Computed values

rev-vdW-DF2 run on MoH2Cp adsorbed on Si-terminated hexagonal MoSi2(10-11) finished: shortest adsorbate-to-substrate Mo–Si bond distance = 2.52 Å, shortest Mo(adsorbate)–Mo(surface) bond length = 3.06 Å, shortest adsorbate-to-substrate H–Mo bond distance = 1.92 Å, largest Mo-C bond length inside the adsorbate = 2.34 Å, r(C–C) within the adsorbate = 1.43 Å, largest Mo-H bond length inside the adsorbate = 1.81 Å
r2SCAN meta-GGA run on IrAl (space group Pm-3m), free-standing 0.64 nm thick (110) film, 3 atomic layers, with 7.9 O atoms/nm² adsorbed in an ordered layer on the top face finished: relaxed interlayer distance between layers 1 and 2 from the top = 2.181 Å, relaxed interlayer distance between layers 2 and 3 from the top = 2.092 Å
r2SCAN+rVV10 run on hydroxylated monoclinic HfO2(001), with 7.6 bridging OH per nm², band of the skeletal bend at OH bonded to two Hf (mixed with the antisymmetric Hf-O stretch of OH bonded to two Hf; bend of OH bonded to two Hf; one mode per cell) at the reacting site before the step O-H* + HfCl4 → O-HfCl3* + HCl, 1.1 nm² cell (remark: less sure, as it couples to atoms that were held) finished: contrib. of named motion to band = 41 %
optB88-vdW//r2SCAN+rVV10 run on bare Mo(110) slab, tricarbonyl(cycloheptatriene)molybdenum adsorbed on a full inhibitor layer of ethanol (bound by EtOH → C2H5O* + ½ H2; 5.9 per nm²), 1.54 nm² cell (remark: not checked against measurements; it binds more strongly between the inhibitors) finished: molecular adsorption energy (negative if bound) = -0.75 eV
ωB97X-D3(BJ) run on gaseous EtCpH⁺, doublet, cation of: 1-ethylcyclopentadiene finished: Hirshfeld spin population on the CH3 group = 0.01, lowest spin population on any one CH2 group from Hirshfeld analysis = 0.04, maximum Hirshfeld spin population on a single CH2 group = 0.08, Hirshfeld spin density on the carbon bearing no hydrogen atoms = 0.28, lowest spin population on any one CH group from Hirshfeld analysis = 0.06, maximum Hirshfeld spin population on a single CH group = 0.39
DD-PBE0 on r2SCAN geometries run on interstitial Li in amorphous ZrO2, Fermi level at mid-gap (remark: not checked against measurements; a learned potential made the glass) finished: lowest-energy charge state = 1 e
HSE06 on r2SCAN geometries run on amorphous gallium zinc oxide with an atomic Ga:Zn ratio of 1:2, O atom (bonded to 1 Ga and 2 Zn; 3.23 Å from the defect) at an O vacancy (charge 0; the missing O was bonded to 4 Zn; nearest metals Zn at 1.5 Å, Zn at 1.5 Å, Zn at 1.8 Å, Ga at 2.9 Å and Zn at 3.0 Å) (remark: such values missed their lab check; a learned potential made the glass) finished: ¹⁷O QCC (C_Q) = 6.22 MHz
optB88-vdW//rev-vdW-DF2 run on Ru(cyclo[CCHCHCHCH]) adsorbed on Ru(0001) precovered with 3.9 N per nm², 1.02 nm² cell (remark: the same calculation in rev-vdW-DF2 missed its lab check on clean surfaces; the layer rearranges into a higher form than its reference, and a lower one may exist; the search may have missed a lower arrangement of the layer; it binds differently on the clean surface) finished: coverage-induced change in adsorption energy from the clean surface (positive if weaker) = 0.63 eV
r2SCAN + transition-state theory with a kT/h prefactor run on regular zinc-oxygen bond near the interface of amorphous HfO2 on amorphous InGaZn4O7, 1.9 Å into the amorphous InGaZn4O7 from interface 2, total charge 0, reaction: Zn-O + H2O → Zn-OH + H-O (remark: one path at one site in one model; not checked against measurements) finished: common logarithm of the forward rate coefficient in s⁻¹, with zero-point correction, at 125 °C = 2.5, common logarithm of the forward rate coefficient in s⁻¹, with zero-point correction, at 400 °C = 7.0, log10(k_rev/s⁻¹) with zero-point energy correction at 125 °C = 8.3, log10(k_rev/s⁻¹) with zero-point energy correction at 400 °C = 10.4
HSE06 hybrid DFT run on bixbyite In2O3, Ni atom occupying an In lattice site (NiIn), on the 8a site with 6 O neighbours at a mean 2.18 Å, with the pure elements as reservoirs (remark: a hybrid suits this metal reservoir poorly; not checked against measurements) finished: defect formation energy E^f for a mid-gap Fermi level = 2.42 eV, thermodynamically stable charge state at EF = E_VBM + Eg/2 = 0.00 e, E_form at the VBM (q = +1) = 1.37 eV, E_form at the VBM (q = 0) = 2.42 eV, E_form at the VBM (q = -1) = 3.86 eV
PBE0-D3(BJ)//ωB97X-D3(BJ) run on gaseous WI2, name: tungsten diiodide finished: Eel(S = 1) − Eel(S = 2) = 0.76 eV
HSE06-D3(BJ)//r2SCAN+rVV10 run on methylated a-SiO2 representing SiOCH, with surface densities of 2.8 nm⁻² for Si-CH3 and 1.4 nm⁻² for OH, reaction O-[C3H9Si]* + HfCl4 → O-HfCl3* + [C3H9Si]Cl at a full inhibitor layer of (dimethylamino)trimethylsilane (bound by SiMe3(NMe2) + H* → SiC3H9* + C2H7N; 0.7 per nm²), 1.45 nm² cell (remark: not checked against measurements; one patch of a glass that a learned potential made; the slab may have a lower form) finished: apparent barrier (transition state vs. separated reactants) = 0.87 eV, ETS − EIS, with the adsorbed state as initial state (IS) = 1.50 eV, adsorbed-product state energy with respect to the isolated reactants = -0.67 eV, energy of the separated products relative to the separated reactants = -0.07 eV
HSE06 on r2SCAN geometries run on non-crystalline In–Ga–Zn oxide with [In]:[Ga]:[Zn] = 1:3:6, Zn atom (bonded to 3 O; 3.17 Å from the defect) at an O vacancy holding one H (charge +1; as H on metal; the missing O was bonded to 2 Ga and 1 Zn; nearest metals Ga at 1.8 Å, Zn at 2.3 Å, Ga at 2.3 Å, Zn at 3.1 Å and Ga at 3.1 Å) (remark: such values missed their lab check; a learned potential made the glass) finished: ⁶⁷Zn quadrupolar coupling constant C_Q = 54.9 MHz
r2SCAN+rVV10 run on gadolinium and niobium co-doped tetragonal-phase HfO2 (P42/nmc), at 12.5% and 12.5% of cation sites, respectively, stress-free, one quasi-random Hf24Gd4Nb4O64 cell finished: volume per cation = 33.76 Å^3
ωB97M-V//ωB97X-D3(BJ) run on gas-phase dissociative electron attachment e⁻ + AlMe3(AsH3) → AlMe2(AsH3)⁻ + CH3 (remark: not checked against measurements) finished: Eth (thermochemical, 0 K) = 2.90 eV
r2SCAN+rVV10//rev-vdW-DF2 run on CH3CO* dissociation to CH3C* + O* on the NiSi(111) surface exposing both Ni and Si (remark: the same calculation in rev-vdW-DF2 missed its lab check) finished: intrinsic activation energy of the surface step, from the adsorbed reactant = 0.60 eV
HSE06 hybrid DFT run on (Al, Ta) co-doped monoclinic Hf0.5Zr0.5O2 (P21/c) with 6.25% Al and 6.25% Ta on the cation sites, stress-free, one quasi-random Hf14Zr14Al2Ta2O64 cell (remark: not checked against measurements) finished: theoretical VBM–CBM gap (counting any defect levels) = 5.2 eV
r2SCAN meta-GGA run on L12 Pt3Y (space group Pm-3m), r2SCAN structure finished: product of bulk resistivity and electron mean free path, ρ₀λ, for constant mean free path = 10.9 ×10⁻¹⁶ Ω m²
r2SCAN+rVV10 run on bare W(110) slab, (tert-butylimido)tris(dimethylamido)tantalum adsorbed on a full inhibitor layer of (dimethylamino)trimethylsilane (bound by SiMe3(NMe2) → SiC5H14N* + ½ H2; 2.0 per nm²), 1.48 nm² cell (remark: not checked against measurements) finished: molecular adsorption energy (negative if bound) = -0.74 eV
r2SCAN on r2SCAN+rVV10 geometries run on t-ZrO2 (100) slab in vacuum (P42/nmc, 8 cation layers), indexed on a 3.6 × 3.6 × 5.2 Å cell, with 1 H2O taken up on each face per 37 Å² cell (remark: not checked against measurements; it may have no barrier to the lower form; only metastable) finished: ΔE vs. bulk m-phase (P21/c) and free H2O at 0 K = 299.7 meV per cation
RPBE-D3//r2SCAN+rVV10 run on adsorbed H2S on clean InAs(110), coverage 0.64 per nm², intact (remark: the same calculation in r2SCAN+rVV10 missed its lab check) finished: adsorbate binding energy Eb (more negative = stronger binding) = -0.65 eV
r2SCAN+rVV10 run on a-SiCN:H with 39 at.% H (modeled as Si36N22C28H54), reaction Si-C + H2O → Si-OH + H-C of one molecule with one Si-C bond, at one 1.92 Å bond picked for a low transition state, with the attacked Si bonded to 2 N and 2 C, and the leaving C to 1 H and 3 Si at angles of 93°, 102° and 146° to the bond (remark: this method missed its lab check on reaction energies; the glass is a bond-switching model) finished: net reaction energy E_rxn (reference: molecule in vacuum and empty glass matrix, negative values favorable) = -1.08 eV
PBEsol ΔSCF on r2SCAN+rVV10 geometries run on clean TiN(100), surface Ti atom (bonded to 5 N, and to N of the adsorbate; 0.1 Å below the adsorbate-free surface's top heavy atom) beside intact adsorbed N2, coverage 0.86 per nm² (remark: its lab check passed, but had no case like this; its calibration, in a metal, may not carry over) finished: Ti 2p3/2 XPS peak position on a Fermi-referenced binding-energy scale calibrated with one measured line = 454.70 eV
LAK on r2SCAN geometries run on 3C-SiC:As (F-43m, 1.56% of C sites, [As] = 7.6×10²⁰ cm⁻³), periodic array of neutral dopants, at the undoped r2SCAN lattice, no spin-orbit coupling (remark: not checked against measurements) finished: Fermi level relative to the conduction band minimum of the undoped host at the same electron concentration with a jellium background = 0.411 eV
r2SCAN-D4//ωB97X-D3(BJ) run on gaseous CF2ClCF2Cl, name: 1,2-dichlorotetrafluoroethane (remark: not checked against measurements; DFT may falsely share the charge between the ion's pieces) finished: adiabatic ionization energy (the cation is much stretched) = 11.01 eV
HSE06-D3(BJ)//r2SCAN+rVV10 run on amorphous Al2O3 surface bearing 7.2 OH groups per nm², reaction OH* + PhSH → SPh* + H2O (PhSH = benzenethiol), 1.11 nm² cell (remark: r2SCAN+rVV10 missed its lab check on barriers; a lower path may exist; one patch of a glass that a learned potential made; the slab has a lower form) finished: ETS − EIS, with the adsorbed state as initial state (IS) = 0.80 eV, apparent barrier (transition state vs. separated reactants) = -0.41 eV
optB88-vdW//r2SCAN+rVV10 run on Cu2O(100) with 5.6 bridging OH/nm² (model of native copper oxide), reaction [C2H3O2]* + Ru(tmm)(CO)3 → [C2H3O2]Ru(tmm)(CO)2* + CO (Ru(tmm)(CO)3 = tricarbonyl(trimethylenemethane)ruthenium) at a full inhibitor layer of acetic acid (bound by AcOH + OH* → C2H3O2* + H2O; 5.6 per nm²), less one molecule per cell,, 1.43 nm² cell (remark: not checked against measurements) finished: adsorbed-product state energy with respect to the isolated reactants = 0.78 eV, energy of the separated products relative to the separated reactants = 0.91 eV
LAK on r2SCAN geometries run on non-crystalline In–Ga–Zn oxide with [In]:[Ga]:[Zn] = 4:2:3, In atom (bonded to 6 O at 2.10 to 2.43 Å), defect-free, quenched sample 2 (remark: such values missed their lab check, which had only other elements; a learned potential made the glass; the sign means little, as η is near 1) finished: ¹¹⁵In C_Q = 255 MHz
r2SCAN+rVV10 run on Pca2_1 Hf0.5Zr0.5O2 (010) slab in vacuum (6 cation layers), polar axis c, Hf and Zr in alternate planes, with 2 HCl taken up on each face per 27 Å² cell (remark: not checked against measurements) finished: eff. coordination no., cation layer 1 from the surface, avg. of both faces = 6.7, eff. coordination no., cation layer 2 from the surface, avg. of both faces = 6.8, eff. coordination no., cation layer 3 from the surface, avg. of both faces = 6.8
r2SCAN with half a core hole run on amorphous In-Ga-Zn oxide (In:Ga:Zn = 1:1:2), O atom (neighbours Zn at 1.94 Å (which has 4 O), Zn at 1.97 Å (4 O), In at 2.17 Å (6 O)), defect-free, quenched sample 1, 1 eV broadening, energy scale calibrated to ZnO's measured peak (remark: such values missed their lab check; a learned potential made the glass) finished: O K-edge onset energy (σ = 0.25 Mb) = 531.19 eV, centre of gravity of the oxygen K-edge X-ray absorption spectrum over 528–548 eV = 538.29 eV, E_peak (O K-edge XAS, peak 1 of 4) = 533.8 eV, energy of the 2nd of 4 maxima in the oxygen K-edge X-ray absorption spectrum = 536.1 eV, O K-edge photoabsorption peak location (no. 3 of 4) = 537.7 eV, photon energy of the 4th of 4 absorption maxima at the oxygen K edge = 544.7 eV
PBE0-D3(BJ)//ωB97X-D3(BJ) run on gas-phase ion-pair formation e⁻ + GaH(OiPr) → GaH⁻ + OiPr⁺ (rearranged) + e⁻ (remark: not checked against measurements) finished: Eth (thermochemical, 0 K) = 7.79 eV
r2SCAN+rVV10 run on tetragonal (P42/nmc) ZrO2 co-doped with Y on 6.25% and Si on 3.12% of the cation sites, with compensating vacancies on 1.56% of the O sites, stress-free, one quasi-random Zr29Y2SiO63 cell (remark: not checked against measurements) finished: direction-averaged optical permittivity = 4.94